With r2SCAN-D4//rev-vdW-DF2, we obtain for gaseous InC13H27O2 in the saturated vapor over solid In2(C5H9O2)2(C4H9)4 (C5H9O2 has SMILES [O-]CC1CCCO1, C4H9 has SMILES [CH2-]C(C)C) (molecular crystal, space group P-1, 1 formula unit per primitive cell, hypothetical packing copied from the Al analogue) (remark: the same calculation in rev-vdW-DF2 missed its lab check on differences between like compounds; melting and decomposition are ignored; this method overstates metal-organics' vapor pressures, on average over tenfold) an amount fraction at the temperature at which the equilibrium vapour pressure is 1 Torr of 0.00044. Calculations on Ta on Sc's site in cubic Sc2O3 [Ia-3] (on the 24d site with 6 O neighbours at a mean 2.12 Å) with G0W0 from r2SCAN + r2SCAN relaxation energies (remark: spin-orbit coupling matters here, and is left out; less sure for a partly filled d or f shell; a charge may not be stable; the host's gap may be too narrow; not converged with the cell's size; not checked against measurements) yield a (+2/+1) charge transition level above the VBM of 5.07 eV and a (+1/0) charge transition level above the VBM of 4.92 eV. With DD-r2SCAN, we obtain for P on Si's site next to interstitial O in β-Si3N4 [P63/m] (net spin 0 μB at charge +1 and 1 μB at charge 0, in a metastable form at charge 0) (remark: the pair isn't bound at some charges; the carrier changes its orbital on the way; such barriers missed their lab check, and real ones can be far lower) a classical hole trapping barrier from configuration-coordinate potential energy curves, defect charge 0 before capture of 1.27 eV and a nonradiative hole capture barrier in the Marcus approximation, charge state 0 before capture of 1.17 eV. Calculations on HCOO adsorbed on the (211) face of rhodium with an existing adlayer of 1.7 EtCp/nm² (1.78 nm² cell) with rev-vdW-DF2 yield a shortest O-Rh distance (adsorbate O, surface Rh) of 2.09 Å, a largest O-C bond length inside the adsorbate of 1.27 Å and a C-H bond length of the adsorbed species of 1.11 Å. Calculations on an O atom (bonded to 2 In and 1 Zn at 1.89 to 2.13 Å) in amorphous In-Ga-Zn oxide (In:Ga:Zn = 1:1:2) (defect-free, quenched sample 8) with r2SCAN with semicore states (remark: such values missed their lab check; a learned potential made the glass) yield a ¹⁷O C_Q of 3.86 MHz. Calculations on indium incorporated on the zinc sublattice (InZn) in ordered Mg0.5Zn0.5Se [P-4m2] (an ordered alloy) with DD-RSH-CAM yield a distance between In and its nearest neighbor Se in the +1 charge state of 2.57 Å, an off-center distance of the In dopant, charge state +1 of 0.01 Å, a distance between In and its nearest neighbor Se in the 0 charge state of 2.71 Å, an off-center distance of the In dopant, charge state 0 of 0.02 Å, a distance between In and its nearest neighbor Se in the -1 charge state of 2.82 Å and an off-center distance of the In dopant, charge state -1 of 0.73 Å. With PBE0-D3(BJ)/SMD//B3LYP-D4, we obtain for aqueous-phase Si–O bond scission in the SiO2 cluster model SiF3-OSi(OH)3 by CH3COOH (3 further explicit waters, etchant at 1 mol/L, associative path) (remark: this method missed its lab check) a Δ‡G at 25 °C (greatest increase from the reactants or any preceding local minimum) of 53.8 kJ mol⁻¹ and a log₁₀(k_TST/s⁻¹) per bond (25 °C, [etchant] = 1 M) of 3.4. With PBE0-D3(BJ)/SMD//B3LYP-D4, we obtain for Si–Si bond cleavage by water in the Si cluster model SiH2(SiH3)-SiH3 in the aqueous phase (1 further explicit water, in pure water, direct path with no adduct) (remark: this method missed its lab check) a free energy of the pre-reaction complex with respect to the isolated reactants at 25 °C of 18.8 kJ mol⁻¹, a free-energy level of the transition state relative to the separated reactants, Si-O bond making with Si-Si scission and H transfer, 25 °C of 156.1 kJ mol⁻¹ and a Gibbs free energy change from the separated reactants to the product complex at 25 °C of -25.0 kJ mol⁻¹.